DFT results

## barium dititanate (BaTi<sub>2</sub>O<sub>5</sub>) (No. 62), (010) slab, BaTi<sub>2</sub>O<sub>5</sub>-terminated, with BaTi<sub>2</sub>O<sub>5</sub> beneath
DFT (r2SCAN) results
E<sub>SS</sub> − E<sub>V</sub> (filled surface states): 0.30 eV
mean in-plane tensile surface stress: 1.5 N/m

## SrSnGeO<sub>5</sub>(130) surface (No. 15), terminated by 2 O, with O beneath
DFT (r2SCAN) results
E<sub>SS</sub> − E<sub>V</sub> (filled surface states): 1.12 eV
unoccupied surface-state position below the conduction band edge: 0.71 eV
mean in-plane tensile surface stress: 1.3 N/m

## silicon triboride (SiB<sub>3</sub>) (No. 74), (010) slab, terminated by a half-occupied layer of Si, with Si beneath
DFT (r2SCAN) results
E<sub>SS</sub> − E<sub>V</sub> (filled surface states): 0.81 eV
unoccupied surface-state position below the conduction band edge: 0.18 eV
mean in-plane tensile surface stress: 2.2 N/m

## Y<sub>4</sub>Zr<sub>3</sub>O<sub>12</sub>(21-3) surface (No. 2), Y<sub>2</sub>ZrO<sub>6</sub>-terminated, with Zr beneath
DFT (r2SCAN) results
E<sub>SS</sub> − E<sub>V</sub> (filled surface states): 0.36 eV
unoccupied surface-state position below the conduction band edge: 0.11 eV
mean in-plane tensile surface stress: 1.2 N/m

## barium digermanate (BaGe<sub>2</sub>O<sub>5</sub>) (No. 64), (133) slab, terminated by 2 O (out of Ba<sub>2</sub>O<sub>10</sub>), with Ba<sub>2</sub>O<sub>8</sub> (out of Ba<sub>2</sub>O<sub>10</sub>) and 4 Ge beneath
DFT (r2SCAN) results
E<sub>SS</sub> − E<sub>V</sub> (filled surface states): 0.39 eV
mean in-plane tensile surface stress: 1.0 N/m

## AlPO<sub>4</sub>·2H<sub>2</sub>O(001) surface (No. 14), terminated by a half-occupied layer of H, with O, H, O, O, PH, AlO, O, H, O and OH beneath
DFT (r2SCAN) results
E<sub>SS</sub> − E<sub>V</sub> (filled surface states): 0.58 eV
mean in-plane tensile surface stress: 1.1 N/m

## BaPtO3 (P63mc), (10-10) surface, ending in Ba over O
DFT (r2SCAN) results
E<sub>SS</sub> − E<sub>V</sub> (filled surface states): 0.17 eV
mean in-plane tensile surface stress: 0.8 N/m

## lanthanum dicyanamide (LaC<sub>6</sub>N<sub>9</sub>) (No. 63), (021) slab, N-terminated, with 2 C, 2 N, N and 2 C beneath
DFT (r2SCAN) results
E<sub>SS</sub> − E<sub>V</sub> (filled surface states): 0.46 eV
mean in-plane tensile surface stress: 0.2 N/m

## AgNi(CO<sub>3</sub>)<sub>2</sub>(11-1) surface (No. 15), O-terminated, with O and Ag beneath
r2SCAN+U results
E<sub>SS</sub> − E<sub>V</sub> (filled surface states): 0.18 eV
mean in-plane tensile surface stress: 1.0 N/m

## Ba2AlS4 (P-1), (001) surface, ending in Ba over S
r2SCAN+rVV10 results
E<sub>SS</sub> − E<sub>V</sub> (filled surface states): 0.26 eV
mean in-plane tensile surface stress: 0.2 N/m

## thorium titanate (ThTi<sub>2</sub>O<sub>6</sub>) (No. 15), (111) slab, O-terminated, with O and TiO<sub>2</sub> beneath
DFT (r2SCAN) results
E<sub>SS</sub> − E<sub>V</sub> (filled surface states): 0.16 eV
mean in-plane tensile surface stress: 1.1 N/m

## SrLaAgSeS2 (Cmcm), (011) surface, ending in Ag over S
r2SCAN+rVV10 results
E<sub>SS</sub> − E<sub>V</sub> (filled surface states): 0.93 eV
mean in-plane tensile surface stress: 0.2 N/m